Computed values

Within DFT (LDA), the (110) surface of molybdenum (6.6 Å thin film) is found to have a DOS within ~0.2 eV of EF of 1.030 states/eV per atom.

copper thiogallate [P3m1, trigonal] was studied in DFT (LDA), where its DOS within ~0.2 eV of EF equals 0.086 states/eV per atom.

The (112̄0) surface of indium metal [R3̄m, rhombohedral] (9.0 Å thin film) was studied in WC, where its DOS within ~0.2 eV of EF equals 0.474 states/eV per atom.

The (111) surface of Mg3Cd [Pm-3m] (10.0 Å film) was studied in DFT (PBE), where its DOS within ~0.2 eV of EF equals 0.457 states/eV per atom.

Within r²SCAN+rVV10, the (112̄0) surface of ordered Hf₀.₅Zr₀.₅ [P6̄m2, hexagonal] (9.7 Å thin film) (remark: doubtful) is found to have a DOS within ~0.2 eV of EF of 0.642 states/eV per atom.

Within DFT (PBEsol), the (100) surface of rutile vanadium(IV) oxide (4.6 Å thin film) (remark: doubtful) is found to have a DOS within ~0.2 eV of EF of 0.979 states/eV per atom.

VMnSi₄ [C2/m, monoclinic] was studied in DFT (LDA), where its DOS within ~0.2 eV of EF equals 0.353 states/eV per atom.

The (110) surface of B2 RuAl [Pm-3m] (12.6 Å film) was studied in DFT (PBE), where its DOS within ~0.2 eV of EF equals 0.929 states/eV per atom.